DFT results

Crystal & Symmetry & Case & Functional & Atomic volume [Å^3/atom] \\
\hline
Be$_{3}$Zn$_{4}$S$_{5}$Se$_{2}$ & R3m & - & MACE-MPA-0 (machine-learned potential) & 18.7 \\
Ag$_{7}$Cu$_{3}$ & C2/m & at 8 GPa & DFT (r2SCAN) & 14.7 \\